Simulation summary

Q: What does PBEsol on rescaled r²SCAN geometries give for a self-supporting film (orientation (100), thickness 0.73 nm) of PtAl (P213) (6 atomic layers, both faces Al/Pt-terminated and cut 0.92 Å above the next Al/Pt layer, with 4.2 N atoms/nm² adsorbed in an ordered layer on the top face) (remark: not checked against measurements)?
A: The E_ads per N atom (vs. ½ N2, negative = exothermic, ZPE excluded) is 0.64 eV.

Task: estimate the PBEsol ΔSCF on r²SCAN+rVV10 geometries result for a C atom (bonded to O and Ru, and to 3 Mo of the surface; one of 2 alike) of intact adsorbed tricarbonyl(1,3-cyclohexadiene)ruthenium on Mo(110)-(2×1)-O (θ = 1/2, 3-fold hollow sites) (coverage 0.89 per nm²) (remark: its lab check passed, but had no case like this; a bond of the surface opens).
Answer: C 1s BE (vs. EF, one-point calibration to experiment) 284.93 eV

Task: estimate the r²SCAN+rVV10 result for the point defect Bi_Ge in cristobalite-like germanium diselenide (I-42d).
Answer: number of unpaired electrons (q = +1) 0.0, number of unpaired electrons (q = 0) 1, number of unpaired electrons (q = -1) 0.0 and Bi local moment for q = 0 (PAW sphere) 0.00 μB

Q: What does r²SCAN give for Cu (fcc) sigma-3 (112)[1-10] symmetric tilt grain boundary containing Ge (one solute atom per 0.63 nm²) (remark: only its sign was checked against measurements)?
A: The ΔW_sep per solute atom (Rice-Wang), solute at the most stable site of either fracture surface, negative for embrittlement is -0.80 eV and the ΔW_sep per unit area with the solute on its preferred fracture surface, at the most stable site is -0.20 J/m2.

Task: estimate the ωB97X-D3(BJ) result for the reactant complex of the gas-phase ligand exchange Hf(CH3)3F + Al(CH3)3 → Hf(CH3)4 + Al(CH3)2F (singlet).
Answer: ΔS(298 K, 1 bar) relative to separated reactants -209.2 J/(mol K), Hf···Al separation in the additional bonding contact between the reactants 2.68 Å, Mayer bond order of the extra hafnium–aluminum bond connecting the two reactant fragments 0.27, Hf···C separation in the additional bonding contact between the reactants 2.62 Å, Mayer bond order of the extra hafnium–carbon bond connecting the two reactant fragments 0.35 and C···Al separation in the additional bonding contact between the reactants 2.04 Å

Task: estimate the GGA-PBEsol result for zinc blende GaN co-doped with 4.17% Be and 4.17% Ge on the cation sites (stress-free, one quasi-random Ga44Be2Ge2N48 cell) (remark: not checked against measurements).
Answer: total energy difference with respect to the wurtzite phase 16.6 meV per formula unit

Q: What does r²SCAN give for Rh on Zn's site in MgZn7Se8 (F-43m) (an ordered alloy, on the 4b site with 4 Se neighbours at a mean 2.47 Å) (remark: the spin is unsure)?
A: The Rh local moment for q = 0 (PAW sphere) is 1.89 μB and the Rh local moment for q = -1 (PAW sphere) is 1.47 μB.

Q: What does optB86b-vdW on r²SCAN geometries give for vacancy-assisted Bi migration in dititanium nitride (P42/mnm) (on Ti's site, paired with a vacancy of Ti) (remark: not checked against measurements; the host rearranges differently round the pair and the lone vacancy)?
A: The vacancy–solute binding energy, positive for attraction is 2.85 eV.

Q: What does harmonic transition-state theory on r²SCAN+rVV10//rev-vdW-DF2 give for the reaction Al(C2H5)(Cp)* → Al(C2H5)* + (Cp)* on Al-terminated NiAl(100) (remark: the same calculation in rev-vdW-DF2 missed its lab check on barriers; an adsorbate's ring lies on the surface, and has nearly left its metal)?
A: The log10 of the forward rate coefficient in s⁻¹ at 200 °C is 9.5, the log10 of the forward rate coefficient in s⁻¹ at 300 °C is 10.2 and the log10 of the forward rate coefficient in s⁻¹ at 400 °C is 10.7.

Task: estimate the DD-r²SCAN + one-dimensional multiphonon theory with HSE06 coupling result for the Mg_Zn-N_O complex in IGZO (P2/m) (with its cations ordered, on the O site with 2 Ga + 2 Zn neighbours at a mean 2.03 Å, net spin 1 μB at charge +2 and 0 μB at charge +1, in a metastable form at charge +2) (remark: one charge is never the lowest (negative U); the pair isn't bound at some charges; other routes probably dominate; depends on where the coupling is taken; such values missed their lab check badly, and real capture can be far faster).
Answer: σn (direct multiphonon, 300 K, q = +2) 2.3e-16 cm²

Q: What does HSE give for migration of the Cu interstitial in rutile germanium dioxide (P42/mnm) (path: the lowest for long-range travel along one line, charge +1) (remark: not checked against measurements)?
A: The migration barrier Em is 0.10 eV.

Q: What does HSE06-D3(BJ)//r²SCAN+rVV10 give for the ligand transfer F* + SiCl3(CH3) → Cl* + SiFCl2(CH3), which hands Cl to a top Al atom (originally bonded to 5 F) on (01-12) surface of α-AlF3 at its pentacoordinate site (1.92 nm² cell) (remark: not checked against measurements)?
A: The adsorption energy of the unreacted molecule (negative = exothermic) is -0.80 eV and the energy of the adsorbed product state with respect to the separated reactants is -0.64 eV.

Task: estimate the r²SCAN ΔSCF result for the Y_La-V_O complex in hexagonal lanthanum oxide (charge +2, on the O site with 4 La at 2.37 to 2.45 Å, atom: Y with 6 O at 2.26 to 2.39 Å, part of the defect) (remark: such values missed their lab check, which had only other elements).
Answer: Y 3d binding energy minus that of yttrium substituting for lanthanum in charge state 0 -0.11 eV, initial-state term of ΔEB(Y 3d) (reference: Y on the La site, defect charge 0) -0.18 eV and Y 3d XPS shift due to final-state effects (referenced to yttrium substituting for lanthanum in the 0 charge state) 0.07 eV

Q: What does r²SCAN+rVV10 give for a substrate-free ZrO2 film 5 cation layers thick, cut parallel to the (111) plane of the cubic Fm-3m crystal (at +3% biaxial strain, bare, held to its symmetry) (remark: the same calculation in HSE06 missed its lab check; keeps its phase only while its symmetry is held; the k-mesh can miss a band edge)?
A: The IP (bulk VBM, average of both sides) is 6.93 eV.

Task: estimate the r²SCAN on HSE06 geometries result for the point defect Ir_i in α-quartz silica (P3221) (charge +2, spin 1/2, about C1 symmetry).
Answer: sum of Ir atomic spin populations 0.84 electrons, sum of O atomic spin populations 0.16 electrons and sum of Si atomic spin populations 0.00 electrons

Task: estimate the rev-vdW-DF2 result for the reaction Ir(EtCp)(CO)2* → Ir(CO)2* + (EtCp)* on Ir(111) precovered with 5.6 NH per nm² (1.61 nm² cell) (remark: this method missed its lab check on clean surfaces' barriers; the layer has a lower arrangement that the search missed; the barrier may be too high, as the path starts above the reactants' lowest state; the layer rearranges into a higher form than its reference, and a lower one may exist; the search may have missed a lower arrangement of the layer; no saddle, and the path may rise further).
Answer: maximum energy along the proposed reaction path, relative to the gas-phase reactant -1.88 eV

Q: What does r²SCAN give for a Ga atom (bonded to 5 O; 2.96 Å from the defect) at an O vacancy holding two H (charge 0; as two H on metals; the missing O was bonded to 2 In, 1 Ga and 1 Zn; nearest metals Zn at 2.1 Å, In at 2.2 Å, Ga at 2.3 Å, In at 2.4 Å and In at 3.3 Å) in amorphous multicomponent oxide with In, Ga and Zn cations in a mole ratio of 1:2:1 (remark: not checked against measurements; a learned potential made the glass; with the core hole its sign may differ)?
A: The initial-state ΔBE(Ga 1s) vs. the Ga mean in the defect-free film is 0.00 eV and the initial-state ΔBE(Ga 1s) vs. the same atom without the defect is 0.13 eV.

Q: What does r²SCAN+rVV10 give for the etch step *Ga + *OH + HI(g) → *Ga-I + H2O(g) (HI turning OH into H2O) on hydroxylated β-Ga2O3(010) with 5.8 μ1-OH and 5.8 μ-OH per nm² (1.37 nm² cell) (remark: the saddle covers only a later part of the step)?
A: The outward dipole moment of the cell at the TS relative to the unreacted surface is -0.48 e Å.

Task: estimate the r²SCAN result for a self-supporting film (orientation (100), thickness 1.24 nm) of triniobium aluminide (Pm-3n) (9 atomic layers, both faces Al/Nb-terminated) (remark: magnetic here, unlike the bulk, perhaps spuriously).
Answer: optimized spacing between layers 1 and 2, counted from the top surface 1.053 Å, optimized spacing between layers 2 and 3, counted from the top surface 1.417 Å and optimized spacing between layers 3 and 4, counted from the top surface 1.329 Å

Q: What does r²SCAN with HSE06 band edges + a hydrogenic model with r²SCAN's band mass give for the point defect Se_As in ordered AlSb0.125As0.875 (F-43m) (an ordered alloy, on the 24g site with 4 Al neighbours at a mean 2.47 Å) (remark: this method missed its lab check)?
A: The transition level ε(+1/0) measured from the VBM is 1.62 eV and the transition level ε(+1/0) measured down from the CBM is 0.03 eV.

Q: What does optB86b-vdW give for a 4-layer stack of WS2 in AbA BcB CaC AbA stacking (sites lettered from the bottom, anions in capitals) (remark: not checked against measurements; this method probably binds layers somewhat too strongly)?
A: The interlayer binding energy per van der Waals gap is 25.06 meV/Å^2.

Task: estimate the r²SCAN+rVV10//rev-vdW-DF2 result for SiHI2 adsorbed on Si-terminated MnP-type RhSi(011) (axes b < a < c) precovered with 8.2 I per nm² (1.58 nm² cell) (remark: the same calculation in rev-vdW-DF2 missed its lab check on clean surfaces; the layer rearranges into a higher form than its reference, and a lower one may exist; an adsorbed state may be short-lived).
Answer: change in adsorption energy relative to the clean surface (positive = weaker binding) 3.15 eV

Task: estimate the PBEsol ΔSCF on r²SCAN+rVV10 geometries result for a C atom (bonded to H and 2 C; one of 3 alike) of intact adsorbed NiCp2 on Si-terminated bare CoSi2(111) surface (outermost trilayer Si-Co-Si) (coverage 0.91 per nm²) (remark: its lab check passed, but had no case like this; partly dissociated, with a bond stretched by over 18%).
Answer: C 1s BE (vs. EF, one-point calibration to experiment) 283.83 eV

Task: estimate the r²SCAN ΔSCF on HSE06 geometries result for a Hf atom (bonded to 7 O at 2.03 to 2.35 Å; 2.8 Å from the defect's centre; 3.1 Å into the amorphous HfO2 from the interface) at an O vacancy with added H (charge +1; 1.7 Å into the amorphous HfO2 from the interface) in a stack of HfO2 on Si(001) (remark: atoms' shifts narrowly missed their lab check; one small model of the interface; atoms move off their sites; the passivant doesn't stay bonded at the defect; the frozen core made Hf's shifts 21% too large in test molecules).
Answer: Hf 4f core-level shift with respect to the mean binding energy in the interior of a-HfO2 without the defect 0.25 eV